DFT results

Within PBEsol, BaSrCdAs2 (Cmc21) (on the lattice of BaSrMgAs2) (remark: without LO-TO splitting) is found to have a top zone-centre optical mode of 175 cm⁻¹.

Within GFN1-xTB (tight binding), C2PbSi5 (Amm2) (remark: without LO-TO splitting) is found to have a top zone-centre optical mode of 683 cm⁻¹.